Al2AsSb [R3m], +0.75% biaxial strain in the (0001) plane | DFT (PBE) | elastic strain energy: 1.065 meV per atom | mean in-plane normal stress in the tension-positive convention: 0.885 GPa
SnSi$_5$ [P3m1], +0.5% (0001) biaxial strain | DFT (LDA) | elastic strain energy: 0.528 meV per atom | mean in-plane normal stress in the tension-positive convention: 0.864 GPa
TiSi$_2$O$_6$ [C222], +1% (001) biaxial strain | DFT (PBE) | elastic strain energy: 0.959 meV per atom | mean in-plane normal stress in the tension-positive convention: 1.067 GPa
ordered W$_{0.5}$Mo$_{0.5}$Se$_2$ [Pmma], -2% (100) biaxial strain | GFN1-xTB (tight binding) | elastic strain energy: 8.704 meV per atom | mean in-plane normal stress in the tension-positive convention: -3.738 GPa
Ta2O5 [Cmmm], +1.6% biaxial strain in the (001) plane | DFT (PBEsol) | elastic strain energy: 12.38 meV per atom | mean in-plane normal stress in the tension-positive convention: 8.650 GPa
4H-ZnS [P63mc], -0.75% biaxial strain in the (0001) plane | PBE+D3(BJ) | elastic strain energy: 0.855 meV per atom | mean in-plane normal stress in the tension-positive convention: -0.847 GPa
Fe$_2$Ni [P$\bar{3}$m1], -2% (0001) biaxial strain | EAM (force field) | elastic strain energy: 9.682 meV per atom | mean in-plane normal stress in the tension-positive convention: -7.192 GPa
CaCN2 [R-3m], +2.4% uniaxial strain along [11-20] | PET-OMat-S (machine-learned potential) | elastic strain energy: 2.009 meV per atom | uniaxial stress σ (positive in tension): 1.803 GPa
BaSr$_2$Sn$_3$O$_9$ [P4/mmm], +1.5% (001) biaxial strain | MACE-MPA-0 (machine-learned potential) | elastic strain energy: 5.618 meV per atom | mean in-plane normal stress in the tension-positive convention: 4.103 GPa
PbO (lead monoxide) [Pmn2$_1$], +1.6% (010) biaxial strain | DFT (LDA) (remark: doubtful) | elastic strain energy: 4.375 meV per atom | mean in-plane normal stress in the tension-positive convention: 2.376 GPa
MoS$_2$ (molybdenum(IV) sulfide), two-dimensional crystal, both in-plane lattice constants changed by +1.5% | DFT (PBEsol) | elastic strain energy: 6.244 meV per atom | mean in-plane 2D stress (positive = tensile): 2.456 N/m
SiP (silicon monophosphide), two-dimensional crystal, both in-plane lattice constants changed by +1% | PET-OMat-S (machine-learned potential) | elastic strain energy: 1.951 meV per atom | mean in-plane 2D stress (positive = tensile): 1.008 N/m
Co3NiSi8 [C2/m], +2% uniaxial strain along [100], other dimensions held | GFN1-xTB (tight binding) | elastic strain energy: 3.569 meV per atom | uniaxial stress σ (positive in tension): 3.864 GPa
Hg$_3$STe$_2$ [P3m1], uniaxial strain ∥ [0001]: +1.5% | DFT (PBEsol) | elastic strain energy: 1.217 meV per atom | uniaxial stress σ (positive in tension): 0.856 GPa
1T'-TaTe2 [C2/m], -4.5% uniaxial strain along [100], other dimensions held | PBE+D3(BJ) (remark: doubtful) | elastic strain energy: 15.09 meV per atom
In$_2$AlAsSb$_2$ [Pm], +1% (010) biaxial strain | DFT (PBE) | elastic strain energy: 1.760 meV per atom | mean in-plane normal stress in the tension-positive convention: 0.888 GPa